[DFT (r2SCAN)] rhombohedral zirconium titanium nitride (Zr2Ti2N3) (space group R-3m): calculated energy gap = 0.00 eV
[DFT (r2SCAN)] spinel magnesium thioaluminate: magnetic moment per atom = 0.00 μ_B/atom